Relaxed structures from a DFT study of these cases:
- the reaction Sr(HCOO)* + F* + HCOOH(g) → Sr(HCOO)2* + HF(g) at a top Sr atom (originally bonded to 7 F) on SrF2(111)
- the reaction Sr(HCOO)2* → Sr vacancy + Sr(HCOO)2(g) at a top Sr atom (originally bonded to 7 F) on SrF2(111)
- the reaction Sr* + 2 F* → Sr vacancy + SrF2(g) at a top Sr atom (originally bonded to 7 F) on SrF2(111)
- the reaction Sr* + 2 F* + 2 HCOOH(g) → Sr vacancy + Sr(HCOO)2(g) + 2 HF(g) at a top Sr atom (originally bonded to 7 F) on SrF2(111)
- the etch reaction SrF2(s) + 2 HCOOH(g) → Sr(HCOO)2(g) + 2 HF(g) of bulk SrF2 (Fm-3m)
- a top Sr atom (originally bonded to 7 F) carrying 1 HCOO (the surface has 1 F fewer) on SrF2(111)
- a top Sr atom (originally bonded to 7 F) carrying 2 HCOO (the surface has 2 F fewer) on SrF2(111)

They can include metastable forms and reference structures, such as a clean host or a free molecule. Learned potentials proposed many of the starting structures, and made any amorphous part.

A slab (2 C, 52 F, 2 H, 4 O and 27 Sr atoms), relaxed in r2SCAN+rVV10 with the first 18 atoms held:
87
Lattice="12.2258 0 0 6.1129 10.5879 0 0 0 27.5" pbc="T T F"
F 2.039 3.528 6.001
F 6.114 3.528 6.001
F 10.19 3.528 6
F 4.077 7.057 6.001
F 8.152 7.057 6.001
F 12.227 7.057 6.001
F 6.114 10.587 6.001
F 10.19 10.587 6
F 14.265 10.586 6.001
Sr 4.076 2.352 6.808
Sr 8.152 2.352 6.808
Sr 12.227 2.352 6.808
Sr 6.114 5.881 6.809
Sr 10.189 5.881 6.808
Sr 14.265 5.881 6.808
Sr 8.152 9.41 6.808
Sr 12.227 9.41 6.808
Sr 16.302 9.41 6.809
F 6.112 1.174 7.65
F 10.191 1.176 7.646
F 6.115 8.233 7.64
F 14.263 8.234 7.644
F 2.039 1.178 7.66
F 4.077 4.704 7.652
F 8.155 4.706 7.657
F 12.225 4.703 7.669
F 10.19 8.232 7.65
F 4.076 2.355 9.293
F 8.149 2.354 9.28
F 12.227 2.353 9.289
F 6.118 5.876 9.28
F 10.193 5.882 9.292
F 14.26 5.878 9.285
F 8.154 9.415 9.281
F 12.222 9.409 9.286
F 16.303 9.408 9.271
Sr 2.034 1.191 10.148
Sr 6.112 1.177 10.128
Sr 10.19 1.174 10.116
Sr 4.075 4.704 10.132
Sr 8.163 4.705 10.136
Sr 6.114 8.23 10.101
Sr 10.188 8.234 10.125
Sr 14.267 8.233 10.112
Sr 12.222 4.695 10.164
F 8.159 0.003 10.954
F 6.136 3.539 10.982
F 10.182 3.513 10.972
F 14.256 3.549 10.996
F 12.234 7.045 10.979
F 4.078 7.06 10.954
F 8.146 7.061 10.962
F 6.116 10.575 10.955
F 10.169 10.585 10.983
F 1.984 1.213 12.643
F 6.109 1.158 12.575
F 10.22 1.156 12.593
F 4.105 4.719 12.603
F 6.113 8.223 12.574
F 10.19 8.196 12.6
F 14.273 8.254 12.571
F 8.221 4.748 12.651
F 12.152 4.677 12.718
Sr 4.086 7.062 13.434
Sr 8.119 7.101 13.433
Sr 12.274 7.101 13.439
Sr 6.101 10.522 13.426
Sr 14.259 10.574 13.433
Sr 4.07 0.008 13.453
Sr 10.131 3.432 13.493
Sr 6.127 3.531 13.452
Sr 2.106 3.58 13.53
F 4.132 2.341 14.199
F 8.099 2.297 14.188
F 6.127 5.898 14.236
F 14.287 5.958 14.182
F 8.141 9.414 14.232
F 12.228 9.422 14.232
F 16.296 9.39 14.234
O 12.077 2.15 14.644
O 10.192 6.181 14.703
C 12.523 2.551 15.786
C 10.205 5.526 15.809
O 13.516 3.266 15.931
O 10.144 4.298 15.902
H 11.959 2.217 16.674
H 10.276 6.13 16.734

A slab (2 C, 52 F, 2 H, 4 O and 27 Sr atoms), relaxed in r2SCAN+rVV10 with the first 18 atoms held:
87
Lattice="12.2258 0 0 6.1129 10.5879 0 0 0 27.5" pbc="T T F"
F 2.039 3.528 6.001
F 6.114 3.528 6.001
F 10.19 3.528 6
F 4.077 7.057 6.001
F 8.152 7.057 6.001
F 12.227 7.057 6.001
F 6.114 10.587 6.001
F 10.19 10.587 6
F 14.265 10.586 6.001
Sr 4.076 2.352 6.808
Sr 8.152 2.352 6.808
Sr 12.227 2.352 6.808
Sr 6.114 5.881 6.809
Sr 10.189 5.881 6.808
Sr 14.265 5.881 6.808
Sr 8.152 9.41 6.808
Sr 12.227 9.41 6.808
Sr 16.302 9.41 6.809
F 2.039 1.177 7.649
F 4.075 4.703 7.644
F 6.114 8.234 7.646
F 14.264 8.235 7.647
F 6.114 1.173 7.652
F 10.19 1.177 7.655
F 8.154 4.706 7.659
F 12.226 4.702 7.658
F 10.19 8.233 7.66
F 4.08 2.349 9.287
F 8.15 2.354 9.286
F 12.227 2.351 9.286
F 6.114 5.879 9.277
F 10.193 5.881 9.29
F 14.26 5.881 9.281
F 8.154 9.411 9.279
F 12.226 9.408 9.294
F 16.3 9.415 9.28
Sr 2.039 1.174 10.122
Sr 6.116 1.174 10.131
Sr 10.192 1.184 10.133
Sr 4.08 4.707 10.113
Sr 8.156 4.716 10.144
Sr 12.219 4.695 10.139
Sr 6.116 8.229 10.116
Sr 10.181 8.223 10.147
Sr 14.267 8.238 10.117
F 8.17 0.01 10.981
F 6.128 3.537 10.976
F 10.178 3.527 10.975
F 14.263 3.537 10.96
F 12.237 7.04 10.979
F 8.139 7.066 10.971
F 16.299 7.058 10.954
F 6.113 10.58 10.958
F 10.176 10.573 10.983
F 2.001 1.212 12.591
F 6.098 1.161 12.588
F 10.255 1.209 12.644
F 4.067 4.703 12.571
F 6.09 8.241 12.59
F 10.193 8.173 12.64
F 14.272 8.244 12.587
F 12.199 4.647 12.654
F 8.192 4.757 12.652
Sr 2.1 3.543 13.428
Sr 6.107 3.536 13.445
Sr 12.284 7.068 13.436
Sr 16.294 7.063 13.434
Sr 6.125 10.538 13.425
Sr 8.154 0.006 13.452
Sr 10.124 3.517 13.499
Sr 8.075 7.098 13.521
Sr 10.19 10.578 13.452
F 4.086 2.348 14.231
F 8.095 2.332 14.174
F 6.039 5.869 14.183
F 14.283 5.876 14.234
F 12.241 9.405 14.235
F 16.301 9.412 14.233
F 8.147 9.459 14.196
O 10.371 5.868 14.62
O 12.451 2.237 14.677
C 11.898 2.506 15.808
C 9.836 6.065 15.779
O 10.787 3.02 15.943
O 8.731 6.58 15.952
H 10.429 5.735 16.65
H 12.485 2.245 16.71

A slab (2 C, 52 F, 2 H, 4 O and 27 Sr atoms), relaxed in r2SCAN+rVV10 with the first 18 atoms held:
87
Lattice="12.2258 0 0 6.1129 10.5879 0 0 0 27.5" pbc="T T F"
F 2.039 3.528 6.001
F 6.114 3.528 6.001
F 10.19 3.528 6
F 4.077 7.057 6.001
F 8.152 7.057 6.001
F 12.227 7.057 6.001
F 6.114 10.587 6.001
F 10.19 10.587 6
F 14.265 10.586 6.001
Sr 4.076 2.352 6.808
Sr 8.152 2.352 6.808
Sr 12.227 2.352 6.808
Sr 6.114 5.881 6.809
Sr 10.189 5.881 6.808
Sr 14.265 5.881 6.808
Sr 8.152 9.41 6.808
Sr 12.227 9.41 6.808
Sr 16.302 9.41 6.809
F 10.189 1.176 7.642
F 4.077 4.702 7.648
F 6.115 8.234 7.644
F 14.262 8.237 7.645
F 2.039 1.179 7.661
F 6.114 1.173 7.652
F 8.154 4.707 7.656
F 12.227 4.703 7.657
F 10.189 8.231 7.663
F 4.082 2.345 9.292
F 8.148 2.356 9.281
F 12.226 2.351 9.285
F 6.116 5.879 9.277
F 10.196 5.881 9.292
F 14.264 5.883 9.278
F 8.157 9.416 9.287
F 12.215 9.408 9.295
F 16.3 9.411 9.272
Sr 2.035 1.186 10.15
Sr 6.112 1.174 10.133
Sr 10.187 1.172 10.105
Sr 4.08 4.704 10.124
Sr 8.154 4.72 10.133
Sr 12.236 4.695 10.138
Sr 6.116 8.232 10.111
Sr 14.264 8.235 10.114
Sr 10.18 8.223 10.153
F 16.3 7.061 10.949
F 8.16 0.004 10.96
F 2.047 3.543 10.968
F 6.139 3.536 10.979
F 10.181 3.522 10.957
F 12.235 7.04 10.982
F 8.137 7.066 10.971
F 6.11 10.582 10.956
F 10.168 10.574 11.011
F 1.96 1.242 12.649
F 6.126 1.163 12.591
F 10.213 1.182 12.581
F 12.206 4.641 12.646
F 4.098 4.712 12.583
F 8.216 4.756 12.648
F 6.088 8.244 12.585
F 14.267 8.256 12.574
F 10.188 8.143 12.666
Sr 6.128 3.536 13.449
Sr 10.15 3.48 13.413
Sr 12.291 7.06 13.441
Sr 16.302 7.068 13.429
Sr 18.31 10.542 13.427
Sr 14.259 10.585 13.441
Sr 2.129 3.579 13.509
Sr 8.066 7.109 13.511
Sr 10.183 10.584 13.47
F 4.141 2.334 14.195
F 8.149 2.343 14.229
F 6.062 5.873 14.195
F 14.3 5.939 14.19
F 12.234 9.401 14.234
F 16.282 9.408 14.235
F 8.124 9.468 14.184
O 11.961 2.19 14.698
O 10.452 5.701 14.697
C 12.498 2.558 15.809
C 9.907 6.052 15.809
O 13.555 3.18 15.911
O 8.853 6.682 15.911
H 11.948 2.278 16.728
H 10.447 5.754 16.728

A molecule (2 C, 2 H, 4 O and 1 Sr atoms), relaxed in r2SCAN+rVV10:
9
pbc="F F F"
Sr 0.009 0.009 -0.001
O 1.773 -0.509 -1.604
C 1.634 -1.744 -1.376
O 0.8 -2.228 -0.559
H 2.283 -2.447 -1.928
O -2.041 1.302 0.263
C -1.636 1.742 1.377
O -0.527 1.44 1.901
H -2.296 2.435 1.928
